We ran r²SCAN molecular dynamics on a knocked-on tellurium atom in Sb2Te3 (tetradymite structure, bonded to 6 Sb, 140-atom cell at 0 K, at r2SCAN+rVV10's lattice, kicked about 3° off the line of one of its bonds, towards that neighbour, 3° from pointing at a bonded neighbour, 132° from the c axis, on a line that passes 0.2 Å from the Sb atom 3.2 Å ahead, one trajectory after a recoil of 9.09 eV) and found that its potential energy over the perfect crystal's (at 8.04 fs) is 0.19 eV, its potential energy over the perfect crystal's (at 11.11 fs) is 0.39 eV, its potential energy over the perfect crystal's (at 17.37 fs) is 1.14 eV, its potential energy over the perfect crystal's (at 24.02 fs) is 2.60 eV, its potential energy over the perfect crystal's (at 36.49 fs) is 5.70 eV and its potential energy over the perfect crystal's (at 51.8 fs) is 3.94 eV.
When a knocked-on nitrogen atom in BN (hexagonal BN structure, bonded to 3 B, 192-atom cell at 0 K, at r2SCAN+rVV10's lattice, kicked along [0.76 -1 0.24 -0.22], 24° from pointing at a bonded neighbour, on a line that passes 0.6 Å from the B atom 1.3 Å ahead, one trajectory after a recoil of 32.6 eV) is calculated with PBEsol on r²SCAN geometries (remark: not checked against measurements), the potential energy over the perfect crystal's (at the trajectory's highest frame) is 21.63 eV.
When a knocked-on tungsten atom in WSe2 (2H polytype, bonded to 6 Se, 150-atom cell at 0 K, at r2SCAN+rVV10's lattice, kicked about 3° off [0001], 48° from pointing at a bonded neighbour, on a line that passes 0.2 Å from the Se atom 4.9 Å ahead, one trajectory after a recoil of 17.2 eV) is calculated with r²SCAN molecular dynamics, the potential energy over the perfect crystal's (at 97.23 fs) is 13.33 eV, the potential energy over the perfect crystal's (at 141.22 fs) is 11.84 eV, the potential energy over the perfect crystal's (at 211.38 fs) is 12.81 eV, the potential energy over the perfect crystal's (at 316.38 fs) is 12.09 eV and the potential energy over the perfect crystal's (at 473.88 fs) is 11.60 eV.
We ran r²SCAN molecular dynamics on a knocked-on tungsten atom in WS2 (2H polytype, bonded to 6 S, 150-atom cell at 0 K, at r2SCAN+rVV10's lattice, kicked along [-1 0.73 0.27 -0.02], 55° from pointing at a bonded neighbour, on a line that passes 0.8 Å from the W atom 3.1 Å ahead, one trajectory after a recoil of 51.4 eV) and found that its potential energy over the perfect crystal's (at 9.08 fs) is 4.77 eV, its potential energy over the perfect crystal's (at 12.33 fs) is 7.52 eV, its potential energy over the perfect crystal's (at 19.21 fs) is 13.74 eV, its potential energy over the perfect crystal's (at 29.59 fs) is 24.35 eV, its potential energy over the perfect crystal's (at 43.06 fs) is 20.23 eV and its potential energy over the perfect crystal's (at 64.42 fs) is 28.99 eV.
When a knocked-on gallium atom in GaSb (F-43m) (bonded to 4 Sb, 144-atom cell at 0 K, kicked about 3° off [-1-1-1], 68° from pointing at a bonded neighbour, on a line that passes 2.3 Å from the Sb atom 4.5 Å ahead, one trajectory after a recoil of 6.31 eV) is calculated with r²SCAN molecular dynamics, the potential energy over the perfect crystal's (at 58.81 fs) is 2.99 eV, the potential energy over the perfect crystal's (at 88.66 fs) is 4.18 eV, the potential energy over the perfect crystal's (at 132.8 fs) is 5.04 eV, the potential energy over the perfect crystal's (at 192.8 fs) is 5.14 eV, the potential energy over the perfect crystal's (at 290.3 fs) is 5.32 eV and the potential energy over the perfect crystal's (at 440.3 fs) is 4.71 eV.
We ran HSE06 on r²SCAN geometries on a knocked-on phosphorus atom in GaP (F-43m) (bonded to 4 Ga, 144-atom cell at 0 K, kicked about 3° off [100], 52° from pointing at a bonded neighbour, on a line that passes 1.8 Å from the Ga atom 4.2 Å ahead, one trajectory after a recoil of 13.1 eV) (remark: not checked against measurements) and found that its potential energy over the perfect crystal's (at the trajectory's highest frame) is 11.04 eV.